DFT results

With PET-OMAD-S (machine-learned potential), we obtain for Ca$_{2}$MoO$_{8}$W (I$\bar{4}$) an arithmetic mean of the Voigt and Reuss shear moduli of 33.27 GPa, a VRH Young's modulus of 87.88 GPa, a highest Γ-point phonon frequency of the simulation cell of 895.9 cm-1, a mixing energy relative to CaMoO$_{4}$ and CaWO$_{4}$ in the I41/a structure of -0.025 meV atom⁻¹, a Poisson's ratio (Voigt–Reuss–Hill average) of 0.321 and a v$_{L}$ (polycrystal) of 4.885 km/s.
Calculations on delafossite AlCuO$_{2}$ (R$\bar{3}$m) (at 8 GPa) with PBEsol yield an arithmetic mean of the Voigt and Reuss shear moduli of 84.37 GPa, a VRH Young's modulus of 223.9 GPa, a single-crystal elastic constant C11 of 347.8 GPa, a single-crystal elastic constant C12 of 97.15 GPa and a single-crystal elastic constant C13 of 117.3 GPa.
With PET-OMAD-S (machine-learned potential), we obtain for KO$_{2}$Y (R$\bar{3}$m) an arithmetic mean of the Voigt and Reuss shear moduli of 51.90 GPa, a VRH Young's modulus of 129.1 GPa, a single-crystal elastic constant C11 of 197.4 GPa, a single-crystal elastic constant C12 of 54.31 GPa, a single-crystal elastic constant C13 of 31.43 GPa and a single-crystal elastic constant C33 of 140.8 GPa.
With PET-OMAD-S (machine-learned potential), we obtain for NaS$_{2}$Ti (R$\bar{3}$m) an arithmetic mean of the Voigt and Reuss shear moduli of 39.00 GPa, a VRH Young's modulus of 97.13 GPa, a single-crystal elastic constant C11 of 125.0 GPa, a single-crystal elastic constant C12 of 31.07 GPa, a single-crystal elastic constant C13 of 39.39 GPa and a single-crystal elastic constant C33 of 103.1 GPa.